DFT results

Compound & Case & Method & Remark & ¹⁷O quadrupolar coupling constant C_Q [MHz] \\
\hline
amorphous InGaZnO$_4$ with a low mass density of 5.53 g cm⁻³ & O atom (bonded to 3 In and 1 Zn; 3.11 Å from the defect) at interstitial H (charge -1; as a hydroxyl; nearest metals In at 2.5 Å, In at 2.7 Å, Ga at 2.9 Å, In at 3.0 Å and Ga at 3.0 Å) & LAK on r2SCAN geometries & such values missed their lab check; a learned potential made the glass; it may ionize in a larger cell; metals trap two of the electrons, and in HSE06 such forms are almost never as stable as charge +1 & 2.08 \\